DFT results

Compound  Symmetry  System  measured  Functional  Remark  Enthalpy of formation [eV per atom]
intermetallic Ca4AlSn3  I4/mcm, No. 140  -  -  PET-OMat-S (machine-learned potential)  -  -0.57
TaSn3SSe7  Pm, No. 6  nanosheet, number of layers: 1  -  r2SCAN+D3(BJ)  -  -0.49
intermetallic Ag4CuZn5  P4/mmm, No. 123  -  -  HSE06  doubtful: it includes the strain energy of another functional's geometry  -0.07
Sc4BiS3 (scandium bismuth sulfide)  Pmmm, No. 47  -  -  PBEsol  -  -1.57
CdCN2 (cadmium cyanamide)  I-42d, No. 122  -  -  PBEsol  -  0.08
Sc6Te2Se  C2/m, No. 12  -  -  r2SCAN  -  -1.02
CaAsP2  P-1  -  -  SCAN  doubtful: it includes the strain energy of another functional's geometry  -0.70
intermetallic Cu3Al5  C2/m, No. 12  -  -  PET-OMat-S (machine-learned potential)  -  -0.12
Cu4Ga3FeS8 (copper gallium iron sulfide)  C2, No. 5  -  -  r2SCAN  -  -0.67
Ta2NbSi2 (tantalum niobium silicide)  P4/mbm, No. 127  -  -  WC  doubtful: it includes the strain energy of another functional's geometry  -0.61
Ag3SeF2  Immm, No. 71  -  -  r2SCAN+SOC  -  -0.85
Co4Fe4Pd3PtNi4  C2/m, No. 12  -  -  BEEF-vdW  doubtful: it includes the strain energy of another functional's geometry  0.03
intermetallic Fe2PtAu  P4/mmm, No. 123  -  -  PBEsol  -  -0.02
Cu2HfSe2S  P21/m  -  -  LDA  doubtful: it includes the strain energy of another functional's geometry  -0.76
ZrSn3Se8 (zirconium tin selenide)  P2/m, No. 10  -  -  r2SCAN+D3(BJ)  -  -0.69
LaYAl2O6 (lanthanum yttrium aluminum oxide)  Imm2, No. 44  -  -  vdW-DF-cx  doubtful: it includes the strain energy of another functional's geometry  -3.67
Cs2TaBr6 (cesium tantalum bromide)  P-3m1, No. 164  -  -  HSE06  doubtful: it includes the strain energy of another functional's geometry  -1.46
chalcopyrite AgGaS2  I-42d  -  formation enthalpy = -302.8 kJ/mol (298 K, EMF)  r2SCAN  -  -0.64
ordered In0.4Ga0.6P  C2, No. 5  -  -  r2SCAN  -  -0.45
MgCu2SiS2Se2  Fmm2, No. 42  -  -  optPBE-vdW  -  -0.68
MoWFe6Si4  I4/mmm  -  -  r2SCAN  -  -0.11
intermetallic YZr2Zn  P4mm, No. 99  -  -  r2SCAN+SOC  doubtful: it includes the strain energy of another functional's geometry  -0.12
Tl2SeBr6  I4/m, No. 87  -  -  r2SCAN  -  -0.68
intermetallic TiVRuSn  F-43m, No. 216  -  -  LDA  doubtful: it includes the strain energy of another functional's geometry  -0.27